First-principles data

Ca substituting for Pt (4-fold site) in Pt2Si in P31m (1 in 18) was studied in PET-OMat-S (machine-learned potential), where its ΔE_sub equals 0.28 eV.